r²SCAN run on ordered Zr₀.₅Ti₁.₅SnC [P3m1] finished: density = 6.58 g/cm3, formation energy ΔEcp relative to the most competing phases = 24 meV per atom, cohesive energy Ec = 5.98 eV/atom, N(EF) = 0.48 per eV per atom
r²SCAN run on KNO3 [R3m] finished: density = 2.23 g/cm3, formation energy ΔEcp relative to the most competing phases = -142 meV per atom, cohesive energy Ec = 3.89 eV/atom; vs measured: KNO3 (Pnma): cohesive energy 1804.1 kJ/mol (enthalpy of atomisation at 298.15 K); KNO3 (saltpeter, Pnma): density 2.11 g/cm³ (283.8 K)
r²SCAN run on Hf₄Sn₃B₄ [P6̄m2] finished: density = 10.74 g/cm3, cohesive energy Ec = 6.15 eV/atom, N(EF) = 0.15 per eV per atom
r²SCAN run on TaNb₂InC₂ [P6₃/mmc] finished: density = 9.91 g/cm3, formation energy ΔEcp relative to the most competing phases = -18 meV per atom, cohesive energy Ec = 7.02 eV/atom, N(EF) = 0.24 per eV per atom
r²SCAN+rVV10 run on cesium tetrachloroaluminate [I4₁/a] finished: density = 2.57 g/cm3, formation energy ΔEcp relative to the most competing phases = 28 meV per atom, cohesive energy Ec = 3.74 eV/atom
r²SCAN run on L10 PdZn [P4/mmm] finished: density = 10.25 g/cm3, formation energy ΔEcp relative to the most competing phases = -69 meV per atom, cohesive energy Ec = 3.38 eV/atom, N(EF) = 0.20 per eV per atom
r²SCAN run on BeCO3 [C2221] finished: density = 2.42 g/cm3, cohesive energy Ec = 5.94 eV/atom
r²SCAN run on ScPdGa [Pnma] finished: density = 7.10 g/cm3, formation energy ΔEcp relative to the most competing phases = -45 meV per atom, cohesive energy Ec = 4.55 eV/atom, N(EF) = 0.45 per eV per atom
r²SCAN run on Sr₃IrN₃ [P6₃/m] finished: density = 6.08 g/cm3, formation energy ΔEcp relative to the most competing phases = 40 meV per atom, cohesive energy Ec = 4.50 eV/atom, N(EF) = 0.47 per eV per atom
r²SCAN run on PbTiTeO6 [P312] finished: density = 6.27 g/cm3, formation energy ΔEcp relative to the most competing phases = -23 meV per atom, cohesive energy Ec = 4.91 eV/atom
r²SCAN+rVV10 run on CeCl₂F₆ [C2] finished: density = 3.78 g/cm3, cohesive energy Ec = 3.73 eV/atom
r²SCAN+rVV10 run on Rb2ThBr6 [P21/c] finished: density = 4.37 g/cm3, formation energy ΔEcp relative to the most competing phases = -42 meV per atom, cohesive energy Ec = 3.90 eV/atom
r²SCAN+rVV10 run on CeThO₄ [P4/mmm] finished: density = 8.67 g/cm3, formation energy ΔEcp relative to the most competing phases = 9 meV per atom, cohesive energy Ec = 7.68 eV/atom
r²SCAN run on PdAlGe [F4̄3m] finished: density = 6.62 g/cm3, formation energy ΔEcp relative to the most competing phases = 167 meV per atom, cohesive energy Ec = 4.31 eV/atom, N(EF) = 0.35 per eV per atom
r²SCAN+rVV10 run on Ba₂Rh₃Pt [R3̄m] finished: density = 10.72 g/cm3, cohesive energy Ec = 5.05 eV/atom, N(EF) = 0.781 per eV per atom
r²SCAN+rVV10 run on Li5Ir2 [P4/mbm] finished: density = 6.75 g/cm3, formation energy ΔEcp relative to the most competing phases = 47 meV per atom, cohesive energy Ec = 3.46 eV/atom, N(EF) = 0.26 per eV per atom
r²SCAN run on ZnPaSbO₆ [P312] finished: density = 7.60 g/cm3, formation energy ΔEcp relative to the most competing phases = 24 meV per atom, cohesive energy Ec = 5.51 eV/atom
r²SCAN run on AlB2-type scandium diboride [P6/mmm] finished: density = 3.66 g/cm3, N(EF) = 0.28 per eV per atom; vs measured: density 3.67 g/cm³ (AlB2 type, 298 K)
PBEsol run on lithium thioindate [Pmc2₁] finished: density = 3.44 g/cm3; vs measured: LiInS2 (orthorhombic, Pna21): density 3.54 g/cm³
r²SCAN run on LuCo3O6 [Pnma] finished: density = 7.94 g/cm3, formation energy ΔEcp relative to the most competing phases = 13 meV per atom, cohesive energy Ec = 5.50 eV/atom
PBEsol run on Zr₃ReIn₂ [P4/mmm] finished: density = 9.40 g/cm3, N(EF) = 0.50 per eV per atom
r²SCAN+rVV10 run on ordered Mg₀.₅Hg₀.₅Se [P4̄m2] finished: density = 5.79 g/cm3, formation energy ΔEcp relative to the most competing phases = 37 meV per atom, cohesive energy Ec = 2.82 eV/atom
r²SCAN run on RhGaAs [F-43m] finished: density = 8.05 g/cm3, cohesive energy Ec = 4.12 eV/atom, N(EF) = 0.401 per eV per atom
r²SCAN+rVV10 run on BaZn2SnBi [P4/nmm] finished: density = 7.45 g/cm3, formation energy ΔEcp relative to the most competing phases = 25 meV per atom, cohesive energy Ec = 2.80 eV/atom, N(EF) = 0.25 per eV per atom
r²SCAN run on BaCeCl₆ [R3̄] finished: density = 3.02 g/cm3, formation energy ΔEcp relative to the most competing phases = 31 meV per atom, cohesive energy Ec = 4.19 eV/atom
PBE run on SrPd₂Bi₂ [P4/nmm] finished: density = 9.07 g/cm3, formation energy ΔEcp relative to the most competing phases = 5 meV per atom, cohesive energy Ec = 3.41 eV/atom, N(EF) = 0.50 per eV per atom
r²SCAN run on LiSc3O [Pm-3m] finished: density = 2.98 g/cm3, formation energy ΔEcp relative to the most competing phases = 148 meV per atom, cohesive energy Ec = 4.45 eV/atom, N(EF) = 0.95 per eV per atom
r²SCAN run on CdSb [Immm] finished: density = 7.56 g/cm3, formation energy ΔEcp relative to the most competing phases = 145 meV per atom, cohesive energy Ec = 1.77 eV/atom, N(EF) = 0.46 per eV per atom; vs measured: CdSb (Pbca): density 6.92 g/cm³ (300 K)
r²SCAN+rVV10 run on Be₂GeSe₄ [I4̄] finished: density = 4.74 g/cm3, formation energy ΔEcp relative to the most competing phases = 34 meV per atom, cohesive energy Ec = 3.87 eV/atom
r²SCAN run on PtSi₂P₂ [P2₁] finished: density = 6.20 g/cm3, cohesive energy Ec = 4.83 eV/atom, N(EF) = 0.033 per eV per atom
r²SCAN run on ScRuSi [P6̄2m] finished: density = 6.28 g/cm3, formation energy ΔEcp relative to the most competing phases = -89 meV per atom, cohesive energy Ec = 5.97 eV/atom, N(EF) = 0.21 per eV per atom
r²SCAN+rVV10 run on SrMgH₄ [Cmc2₁] finished: density = 2.62 g/cm3, cohesive energy Ec = 2.69 eV/atom